Simulation summary

Ca2Mg2GeSi (P4mm) | r²SCAN | ΔE(VB1–VB2) 0.00 eV